Crystal  Symmetry  System  Functional  Remark  Result
NiZn₈  No. 139  at the lattice parameters of NiAg₈  GGA-PBEsol  -  lowest optical phonon at the zone centre (negative if imaginary) 33.68 cm⁻¹
Ca₈AgPd₃  No. 89  -  GGA-PBEsol  without LO-TO splitting  top optical phonon 210 cm-1
Zn₂Sn₂S₃Se  No. 8  -  HSE  -  mean electron mass 0.41 m_e
B₃P₂Sb  No. 44  -  GGA-PBEsol  -  bulk modulus 144 GPa
Pd2CuSn4  R-3m  -  r2SCAN+SOC  -  density of states within about 0.2 eV of the Fermi level 0.350 states/eV per atom
SrRuGa₃  No. 107  -  r²SCAN  -  density 6.484 g/cm³; mean distance to the nearest neighbour 2.628 Å; lattice constant a 4.361 Å; lattice constant c 10.72 Å; mean distance from the Ga site to its first shell of neighbours 2.609 Å
ScZnAlO₄  No. 160  uniaxial [0001] strain of +2.4%  rVV10  -  volume 11.3 Å³/atom
Sr2Cu2SiGe  P-6m2  -  PBEsol+U  -  volume 22.5 Å³/atom
Cu2HgSiSe4  I-42m  -1.5% biaxial strain in the (001) plane  PET-OMAD-S (machine-learned potential)  -  lowest optical phonon at the zone centre (negative if imaginary) 35.87 cm⁻¹
VAu  No. 123  -  HSE  -  density of states within about 0.2 eV of the Fermi level 0.743 states/eV per atom; mean Fermi velocity 4.199 10⁵ m/s
YCoAl2  Cmcm  on the lattice of YPdAl2  LDA  -  density of states within about 0.2 eV of the Fermi level 0.830 states/eV per atom
BeCd₃Te₂Se₂  No. 35  -  r²SCAN  -  energy of formation -0.62 eV/atom